Calculated properties

Formula; Symmetry; System; Functional; Remark; Result; measured
MoTaN2; P6_3/mmc; -; r2SCAN; -; "crystal density 12.17 g/cc; mean nearest-neighbour (NN) spacing 2.183 Å; unit cell dimension a 2.875 Å; c-axis lattice parameter 11.62 Å; mean distance d_avg of the 6 nearest atoms from the Ta site 2.254 Å"; -
In2Ga2NAs3; R3m; -; PBE; -; "crystal density 5.468 g/cc; mean nearest-neighbour (NN) spacing 2.348 Å; unit cell dimension a 4.018 Å; c-axis lattice parameter 39.62 Å; mean distance d_avg of the 4 nearest atoms from the N site 2.281 Å"; -
LaMnZn2; P4/mmm; (001) in-plane biaxial strain of -2.25%; PBE; -; "DOS within ~0.2 eV of E_F 0.730 states/eV per atom; ⟨v_F⟩ 3.993 10⁵ m/s; spin polarization P close to the Fermi level -5.59 %; largest single-site spin moment (m_max) 3.277 μB"; -
SiSn; P6_3mc; -; GFN1-xTB (tight binding); -; volume 27.5 Å³/atom; -
FePtNi6; P4/mmm; -; EAM (force field); -; "shear modulus (VRH average) 70.98 GPa; E_VRH 188.9 GPa; c11 241.7 GPa; c12 158.3 GPa; c13 163.8 GPa; c33 218.4 GPa"; -
TaSbSe5; I4mm; -; PBE; -; volume 47.1 Å³/atom; -
LiAu2PbSn2; R3m; -; MACE-MPA-0 (machine-learned potential); -; heat of formation -0.26 eV atom⁻¹; -
α-ZrSi; Pnma; +0.75% biaxial strain in the (010) plane; PBE; -; theoretical E_gap 0.00 eV; unstrained ZrSi (B27, Pnma): band gap 0 eV (metallic, no gap)
WMoN2; P3m1; (10-10) in-plane biaxial strain of -1.5%; LDA; -; "ΔE vs. the undeformed cell 7.657 meV per atom; average in-plane normal stress (+ tensile, − compressive) -6.646 GPa"; -
In2GaP3; Imm2; +1.6% uniaxial strain along [010]; PBEsol; -; electron effective mass m* 0.06 m0; -
Li2VF6; P-3m1; -; PBE+D3(BJ); -; net spin moment 0.11 μ_B/atom; -
Pd2BiAs; P-6m2; -; PBE; -; volume 20.6 Å³/atom; -
Nb5CN4; R-3m; -; PBE; -; heat of formation -0.93 eV atom⁻¹; -
Sr2TiSnO6; I4/m; -; PBE0; -; theoretical E_gap 5.45 eV; -
Fe3Ni; Fm-3m; at a pressure of 9 GPa; r2SCAN; -; "DOS within ~0.2 eV of E_F 0.718 states/eV per atom; ⟨v_F⟩ 3.325 10⁵ m/s; spin polarization P close to the Fermi level -64.49 %; largest single-site spin moment (m_max) 2.886 μB"; -
Al3B5N8; Pmm2; at 4 GPa; rev-vdW-DF2; -; "longest center-to-vertex distance in the B coordination polyhedron 1.632 Å; volumetric strain -8.371 %"; -
Hg2SeTe; P-4m2; +5.4% shear, axes [110] and [001]; WC; -; "ΔE vs. the undeformed cell 5.180 meV per atom; σ_shear 0.987 GPa"; -
PbSi2N4; Cc; -; GFN1-xTB (tight binding); -; theoretical E_gap 1.46 eV; -
Sr2HfNbO6; P4/mmm; at 9 GPa; r2SCAN+D3(BJ)-ATM; -; theoretical E_gap 0.00 eV; -
Mg5S3Se2; R3m; -; MACE-MPA-0 (machine-learned potential); -; "c44 16.59 GPa; polycrystalline Poisson's ratio ν (Hill average) 0.341; longitudinal sound speed in the polycrystalline material 5.516 km/s; polycrystalline transverse sound velocity 2.713 km/s; Debye characteristic temperature from elastic data 311.0 K"; -
IrCuAl2; P4/mmm; -; PBE; -; heat of formation -0.58 eV atom⁻¹; -
Ru2PtNi; P2/m; -; PBE; -; "DOS within ~0.2 eV of E_F 1.550 states/eV per atom; ⟨v_F⟩ 3.003 10⁵ m/s"; -
Y2CuGa8; P4/mmm; under uniaxial strain of +1% in the [100] direction; PBE; -; "DOS within ~0.4 eV of E_F 0.386 states/eV per atom; ΔE vs. the undeformed cell 0.383 meV per atom; uniaxial stress (+ tensile, − compressive) 0.812 GPa"; -
AlN; -; 2D sheet; PBE; without LO-TO splitting; top zone-centre optical mode 863 1/cm; -
A15 V3Si; Pm-3n; -3% biaxial strain in the (111) plane; PET-OMat-S (machine-learned potential); -; "ΔE vs. the undeformed cell 25.90 meV per atom; average in-plane normal stress (+ tensile, − compressive) -11.32 GPa"; -
HfGe2SiO8; Immm; -; PET-MAD-S 1.6 (machine-learned potential); -; lowest zone-centre optic mode frequency (negative when imaginary) -179.8 1/cm; -
InAlN2; P3m1; -; PBEsol; -; electron effective mass m* 0.14 m0; -
NaAg4P2; R-3m; -; PBE+D3(BJ); -; DOS within ~0.2 eV of E_F 0.278 states/eV per atom; -
ScAlIn2O6; R3; (10-10) in-plane biaxial strain of -1.2%; TPSS; -; theoretical minimum direct band gap 2.744 eV; -
ScCl3; R-3; (0001) in-plane biaxial strain of +1.5%; r2SCAN+rVV10; -; "m_h* (harmonic average over directions) 1.414 m0; ΔE vs. the undeformed cell 2.209 meV per atom; average in-plane normal stress (+ tensile, − compressive) 0.903 GPa"; -
VNb2TaO8; Cmm2; -; LDA; doubtful: it includes the strain energy of another functional's geometry; heat of formation -2.88 eV atom⁻¹; -
HfNbCr2Mo4; P4/mmm; under uniaxial strain of +1% in the [001] direction; PET-OMat-S (machine-learned potential); -; "ΔE vs. the undeformed cell 1.178 meV per atom; uniaxial stress (+ tensile, − compressive) 2.371 GPa"; -